Calculated properties

HfO2:(Ba,Mo) in the polar Pca2₁ phase, on 3.12% and 3.12% of cation sites respectively (stress-free, one quasi-random Hf30BaMoO64 cell, single domain, axis 1 the long one and 3 along the polarization as counted from fluorite) was studied in r2SCAN+rVV10 (remark: not checked against measurements), where its piezoelectric modulus e31 equals -2.52 C/m2, its piezoelectric modulus e32 equals -1.63 C/m2, its piezoelectric modulus e15 equals -0.30 C/m2 and its piezoelectric modulus e24 equals 0.73 C/m2. Within r2SCAN+rVV10, La,Ti-codoped polar orthorhombic (Pca2_1) Hf0.5Zr0.5O2 with La on 12.5% and Ti on 6.25% of the cation sites and compensating vacancies on 3.12% of the O sites (stress-free, one quasi-random Hf13Zr13La4Ti2O62 cell, single domain, axis 1 the long one and 3 along the polarization as counted from fluorite) (remark: not checked against measurements) is found to have a piezoelectric modulus e31 of 0.54 C/m2, a piezoelectric modulus e32 of -0.40 C/m2, a piezoelectric modulus e15 of 0.22 C/m2 and a piezoelectric modulus e24 of 0.83 C/m2.